Task: estimate the r²SCAN result for Cr3CoB2 (No. 42) (remark: the magnetic order is undecided).
Answer: net spin moment 0.0 Bohr magnetons per atom

Q: What does r2SCAN+rVV10 give for HfNiAs2 (No. 129)?
A: The net spin moment is 0.0 Bohr magnetons per atom.

Task: estimate the r2SCAN+U result for Mn2ThO6 (No. 162).
Answer: net spin moment 0.0 Bohr magnetons per atom

Q: What does r²SCAN give for AlHfBO5 (C2/c)?
A: The net spin moment is 0.0 Bohr magnetons per atom.

Q: What does r2SCAN+rVV10 give for Tl2OsCOBr2F3 (No. 14)?
A: The net spin moment is 0.0 Bohr magnetons per atom.

Task: estimate the r²SCAN result for MnReN2 (No. 160) (remark: the magnetic order is undecided).
Answer: net spin moment 1.0 Bohr magnetons per atom

Q: What does r2SCAN+rVV10 give for Cr6Se2S7 (No. 29)?
A: The net spin moment is 1.2 Bohr magnetons per atom.

Q: What does r2SCANh give for Al2WO6 (P-31m)?
A: The net spin moment is 0.0 Bohr magnetons per atom.

Task: estimate the r²SCAN result for MgZr(BO3)2 (No. 148).
Answer: net spin moment 0.0 Bohr magnetons per atom

Task: estimate the HSE06+D3 result for La2FeS4 (No. 11).
Answer: net spin moment 0.0 Bohr magnetons per atom

Q: What does r²SCAN give for LaYb2N3 (No. 194)?
A: The net spin moment is 0.0 Bohr magnetons per atom.

Q: What does r²SCAN give for BaCaPd2O5 (No. 39)?
A: The net spin moment is 0.0 Bohr magnetons per atom.

Q: What does r²SCAN give for Co8Ni6Pd3Cu11 (P4/mmm) (remark: the magnetic order is undecided)?
A: The net spin moment is 0.7 Bohr magnetons per atom.

Q: What does r2SCAN+rVV10 give for Ga(HF2)F2 (No. 71)?
A: The net spin moment is 0.0 Bohr magnetons per atom.

Task: estimate the r²SCAN result for Na4Cu2NiF10 (P-1).
Answer: net spin moment 0.0 Bohr magnetons per atom

Q: What does r²SCAN give for SrVO3F (No. 62)?
A: The net spin moment is 0.0 Bohr magnetons per atom.

Q: What does r²SCAN give for VMoC (No. 14)?
A: The net spin moment is 0.0 Bohr magnetons per atom.

Q: What does r²SCAN give for CsCl-type CsI (No. 221)?
A: The net spin moment is 0.0 Bohr magnetons per atom.

Task: estimate the r2SCAN+rVV10 result for CrXeF6 (No. 14).
Answer: net spin moment 0.0 Bohr magnetons per atom

Task: estimate the r²SCAN result for SrLa3SbSe4 (C2/m).
Answer: net spin moment 0.0 Bohr magnetons per atom

Q: What does r²SCAN give for ordered In0.5Ga0.5O (No. 11)?
A: The net spin moment is 0.0 Bohr magnetons per atom.

Q: What does r²SCAN give for CaCuAs (No. 194)?
A: The net spin moment is 0.0 Bohr magnetons per atom.

Task: estimate the r²SCAN result for Ba2V2Se5 (No. 55).
Answer: net spin moment 0.0 Bohr magnetons per atom

Q: What does r2SCAN+rVV10 give for PtV2Te3 (No. 8)?
A: The net spin moment is 0.0 Bohr magnetons per atom.